DFT results

A surface O atom (bonded to 2 Hf; accepting an H bond from N; 1.4 Å below the adsorbate-free surface's top heavy atom) beside reacted Zr(NMe2)4 (turned into C8H25N4Zr (with H from the slab, on Hf and O)) on non-crystalline HfO₂ carrying 6.7 OH per nm² of surface (adsorbed at an areal density of 0.84/nm²) was studied in r2SCAN+rVV10 (remark: one small patch, and a learned potential made the glass; other products may be lower), where its shortest O-Hf bond distance equals 2.00 Å, its length of the longest oxygen–hafnium bond equals 2.02 Å and its r(H···A) as hydrogen-bond acceptor from N–H equals 1.72 Å.